Calculated properties

wurtzite AlN, boron on the aluminum site complexed with boron on the aluminum site, charge +1, C1 symmetry; r²SCAN; average B–N bond length (3 bonds) for the defect B atom closer to its nearest N 1.528 Å; mean B–N distance over 3 neighbors of the defect B with the longer nearest-N distance 1.637 Å; total magnetic moment (spin contribution) 1 Bohr magnetons
interstitial Si near the interface of HfO2/SiO2 on Si(001), 2.6 Å into the amorphous SiO2 from interface 1, the upper (001) face of Si against SiO2, bonded to 2 O at charge +2, bonded to 1 O + 2 Si at charge -2; HSE (remark: one site in one model; shallow levels aren't counted; includes a wider rearrangement of the stack; the defect moves or rebonds away from this site); thermodynamically stable charge state across the entire band gap of Si 0.00 e
amorphous SiO2 with 1.4 free OH per nm², etch step (*O)Si(OH)3 + H2O(g) → *OH + Si(OH)4(g) (H2O breaking the last Si-O back bond, with a neighbouring group of the surface as the proton's relay; once the site has reacted with 2 H2O), at the Si that starts bonded to O at 1.62, O at 1.63, O at 1.63 and O at 1.64 Å, whose 1.64 Å bond breaks, 1.45 nm² cell; HSE06-D3(BJ)//r²SCAN+rVV10 (remark: one patch of a glass that a learned potential made; one site of one small amorphous model; the surface is metastable, as it has a lower form); calculated electronic band gap of the thin slab prior to the step, with surface states included 7.07 eV; pre-reaction highest occupied energy level of the slab with respect to vacuum -9.01 eV; vacuum-referenced lowest unoccupied eigenvalue of the slab prior to the step -1.94 eV; calculated post-step slab gap (thin slab, incl. surface states, free of gaseous products) 7.12 eV; highest occupied energy level of the slab relative to vacuum after the reaction step and removal of any gaseous product -8.92 eV; lowest unoccupied energy level of the slab relative to vacuum after the reaction step and removal of any gaseous product -1.80 eV
cubic AlAs (F-43m), interstitial hydrogen at the 90° Shockley partial with an arsenic core, Burgers vector 1/6⟨112⟩, line along ⟨110⟩, glide plane (111), core structure: glide set, with the double-period reconstruction, one defect per 16.1 Å of line; r²SCAN (remark: not checked against measurements); charge transition level ε(+1/-1) in the bulk, relative to the VBM 0.81 eV
c-BP, gold on the boron site; DD-RSH-CAM; ZPL energy for hole capture by the -1 charge state 1.21 eV
amorphous-phase InGaZnO4, Zn atom (neighbours O at 1.91, 1.93 and 2.01 Å; nearest metal Zn at 2.90 Å; 2.15 Å from the defect) at an O vacancy with one H 3.5 Å away (charge 0; as H on metal; the missing O was bonded to 1 In, 1 Ga and 2 Zn; the metals nearest to the vacant site are Zn at 1.6 Å, Ga at 2.1 Å, Zn at 2.2 Å, Zn at 2.2 Å and Zn at 3.6 Å); HSE06 on r²SCAN geometries (remark: a learned potential made the glass; this form is never the stable one in HSE06); s-orbital spin population in the atom's PAW sphere 0.004 electrons; p-projected spin density integrated over the atomic PAW sphere 0.010 electrons; d spin density integrated over the atom's PAW sphere 0.005 electrons
a-InGaZnO (In:Ga:Zn = 5:1:6), In atom (neighbours O at 2.04, 2.05 and 2.31 Å; H at 2.13 Å; nearest metal Zn at 2.97 Å; 2.1 Å from the defect) with the most spin in its sphere at an O vacancy holding one H (charge 0; as H on metal; the missing O was bonded to 1 In, 1 Ga and 1 Zn; nearest metals Ga at 2.0 Å, In at 2.1 Å, Zn at 2.5 Å, Zn at 3.3 Å and Zn at 3.7 Å); LAK on r²SCAN geometries (remark: not checked against measurements; a learned potential made the glass; it may ionize in a larger cell; the isotropic part lacks core polarization; this form is never the stable one in HSE06); isotropic hyperfine constant A_iso of ¹¹⁵In 5453 MHz; principal value of A(¹¹⁵In) with the smallest magnitude 5343 MHz; principal ¹¹⁵In hyperfine coupling constant of intermediate magnitude 5351 MHz; ¹¹⁵In HFCC (largest-magnitude principal component) 5664 MHz
slab model of the orthorhombic Pca21 Hf0.5Zr0.5O2 (001) surface (free-standing, 6 cation layers), polar axis c, Hf and Zr in alternate planes, 1×2 cell, with 2 × (OH⁻ added on the positive face and H⁺ added on the negative face), doped with 1 Mg for Hf and 1 O vacancy per 53 Å² cell, dopants in the outermost cation layer at the polarization's negative face; one-shot HSE06 on r²SCAN+rVV10 orbitals and geometries (remark: the same calculation in r2SCAN+rVV10 missed its lab check; includes a lasting rearrangement of the host; the doped film is only metastable with the dopants in the middle; includes a rearrangement of a face with the dopants in the middle); Mg dopant segregation energy from the center of the film (negative favors segregation) -0.977 eV per Mg
hydroxylated monoclinic HfO2(-111), with 2.3 terminal OH, 2.3 bridging OH and 2.3 H2O per nm², Ru atom (bonded to 4 O, and to 2 O of the surface) of intact adsorbed RuO4, coverage 0.76 per nm²; r²SCAN ΔSCF on r²SCAN+rVV10 geometries (remark: not checked against measurements; a bond of the surface opens; less sure, as electrons probably drifted into a level that the hole pulls down; less sure for a transition metal in a compound); Ru 3d5/2 chemical shift referenced to the ruthenium atom bonded to 4 O in the free RuO4 molecule -3.48 eV; screening term in ΔEB(Ru 3d5/2) relative to Ru bound to 4 O in RuO4(g) -2.92 eV
a-InGaZnO (In:Ga:Zn = 5:1:3), O atom (bonded to 1 Ga and 3 Zn; 2.64 Å from the defect) at an O vacancy holding one H (charge +1; as H on metal; the missing O was bonded to 2 In and 2 Zn; nearest metals Zn at 1.9 Å, Zn at 2.0 Å, In at 2.2 Å, In at 2.4 Å and Ga at 3.3 Å); HSE06 on r²SCAN geometries (remark: such values missed their lab check; a learned potential made the glass); C_Q(¹⁷O) 3.32 MHz
CO adsorbed on bare rutile GeO2(110), coverage 0.93 per nm², intact; r²SCAN+rVV10; deformation energy of the surface 0.15 eV; adsorbate strain energy (distortion/interaction analysis) 0.00 eV; interaction energy of the deformed adsorbate and surface -0.78 eV; non-local van der Waals contribution to the adsorption energy -0.16 eV; ΔZPVE upon adsorption 0.06 eV; top harmonic vibrational wavenumber of the adsorbate 2260 cm^-1
amorphous InGaO_x (In/Ga = 2/1), In atom (bonded to 6 O; 3.61 Å from the defect) at an O vacancy holding one H (charge +1; as H on metal; the missing O was bonded to 4 In; nearest metals In at 2.0 Å, In at 2.3 Å, In at 2.4 Å, In at 2.5 Å and In at 3.3 Å); r²SCAN (remark: such values missed their lab check, which had only other elements; a learned potential made the glass; includes a lasting rearrangement of the glass); ¹¹⁵In NQCC (C_Q) -157 MHz; electric field gradient asymmetry parameter 0.75
ScF3(100) (6-fold coordinated site), reaction Sc(py)2* + 3 F* → Sc vacancy + ScF3(py)2(g) (py = pyridine) at a top Sc atom (originally bonded to 6 F), 1.62 nm² cell; rev-vdW-DF2//r²SCAN+rVV10 (remark: not checked against measurements; a state may be metastable; includes a rearrangement of the surface; the vacancy's form may be peculiar to r2SCAN+rVV10); desorption energy (E_des) of the etch product 4.11 eV
cubic MgZn3Se4 (P-43m), gadolinium on the zinc site, an ordered alloy; HSE06 + a hydrogenic model with r²SCAN's band mass (remark: the host's gap may be too narrow; this method missed its lab check; 4f levels left out); (+/0) charge transition level above the VBM 2.61 eV; (+/0) charge transition level below the CBM 0.03 eV
bare TiO2 anatase (101) surface, surface Ti atom (bonded to 5 O, and to O of the adsorbate; 0.8 Å below the adsorbate-free surface's top heavy atom; one of 2 alike) beside intact adsorbed RuO4, coverage 0.86 per nm²; HSE06 ΔSCF on r²SCAN+rVV10 geometries (remark: its lab check passed, but had no case like this; less sure for a transition metal in a compound); Ti 2p3/2 BE shift from the substrate signal -0.16 eV
clean β-Si3N4(0001) slab, Ru atom (bonded to 7 C, and to N and Si of the surface) of intact adsorbed RuCp2, coverage 0.67 per nm²; r²SCAN on r²SCAN+rVV10 geometries (remark: the surface is metastable, as it has a lower form; partly dissociated, with a bond stretched by over 18%); atoms-in-molecules (AIM) charge on Ru in the ground state 0.42 e
monoclinic Al7BN8 (Cm), chromium on the boron site, an ordered alloy; DD-RSH-CAM (remark: this method missed its lab check); highest thermodynamically stable charge state 1 e
phosphorus- and nitrogen-doped TiO2 anatase (1 P in place of titanium and 1 N in place of oxygen in 16 formula units), lowest arrangement found, stress-free, space group P1, the ideal anatase cell's axes a ≤ b; GGA-PBEsol (remark: the same calculation in r2SCAN+rVV10 missed its lab check; the cell is polar, so this may be a frozen ferroelectric's response); wavenumber of the soft transverse optical phonon polarised along a 257 cm^-1; polar soft-mode frequency ωSM along b 225 cm^-1; polar soft-mode frequency ωSM along c 317 cm^-1; relative weight of the soft mode in the phonon part of the permittivity (E ∥ a) 0.14; soft-mode share of the b-axis lattice permittivity 0.11; soft-mode fraction of the ionic dielectric constant along c 0.21
SiH(SiH3)F-H + HF (Si-H cleavage in water, Si cluster model), 3 further explicit waters, etchant at 1 mol/L, associative path; ωB97M-V/C-PCM//B3LYP-D4 (remark: this method missed its lab check); ΔGRC relative to isolated reactants (T = 25 °C) 27.7 kJ/mol; free energy ΔG of the reaction intermediate referenced to infinitely separated reactants (adduct, 25 °C) 45.9 kJ/mol; Gibbs free energy of TS2 (Si–H bond cleavage with H transfer) relative to the separated reactants at 25 °C 65.7 kJ/mol; ΔGPC relative to isolated reactants (T = 25 °C) -68.5 kJ/mol
H-covered Ge(001)-2×1, reaction GeH3SiH3(g) + H* → GeH3* + SiH4(g) (exchange with a surface group; the molecule's Ge atom gives one of its own H atoms to the leaving group, and takes the surface's) at a surface Ge atom, 2.56 nm² cell; HSE06-D3(BJ)//r²SCAN+rVV10 (remark: not checked against measurements; the saddle covers only part of the step); activation barrier relative to the adsorbed state 1.56 eV; apparent barrier referenced to separated reactants 1.00 eV; reverse activation barrier measured from the adsorbed final state 1.82 eV; maximum uphill energy along the full pathway through desorption, from any state to any later one 1.56 eV
shorted MIM structure with rhodium-terminated RhAl(001) plates and a (001)-oriented P4mm PbZr0.5Ti0.5O3 insulator, 16 cation planes thick, ending in (Zr,Ti)O2 below and PbO above, ordered alloy, CsCl-type RhAl strained to fit the film, abrupt single-domain model; RPBE on r²SCAN+rVV10 geometries (remark: not checked against measurements; the electrode is strained by up to 5.2%; a band edge is near the Fermi level in r2SCAN+rVV10, so carriers may spill into the film); shift in the average of the top and bottom electron barriers on switching the polarization from down to up 0.44 eV
a-InGaZnO (In:Ga:Zn = 10:1:1), O atom (bonded to 3 In and 1 Zn at 2.02 to 2.16 Å), defect-free, quenched sample 6; HSE06 on r²SCAN geometries (remark: such values missed their lab check; a learned potential made the glass; the sign means little, as η is near 1); C_Q(¹⁷O) -1.27 MHz
the reaction HCOOH* → COOH* + H* on Ru(0001) precovered with 2.9 PF3 per nm², 1.02 nm² cell; rev-vdW-DF2 (remark: this method missed its lab check on clean surfaces' barriers); intrinsic activation energy of the surface step, from the adsorbed reactant 0.35 eV; reverse reaction barrier with respect to separately adsorbed products 0.97 eV; TS energy shift, covered minus clean surface, gas-referenced 0.01 eV
reaction of SiH(OCH3)3 with H2 to form SiH2(OCH3)2 and CH3OH in the gas phase; ωB97X-D3(BJ); change in entropy from reactants to products at 298 K and 1 bar 38.3 J/(mol K); change in zero-point energy on reaction 17.4 kJ/mol